compound, system, functional, mean Re-O bond length [Å], shortest intermolecular O-H contact [Å], shortest intermolecular H-H contact [Å], shortest intermolecular O-C contact [Å], shortest intermolecular Re-C contact [Å]
molecular solid Re(C7H15O2)O3 (C7H15O2 SMILES: COC(C)(C)C(C)(C)[O-]), "molecular crystal, space group Pbca, 8 formula units per primitive cell", rev-vdW-DF2, 1.888, 2.48, 2.31, 3.24, 4.09